Simulation summary

compound	space group	theory	formation energy from the elements [eV atom⁻¹]
BaSb2Bi	C2/m	DFT-PBEsol	-0.48
L12 TaRh3	Pm-3m	DFT-PBEsol	-0.62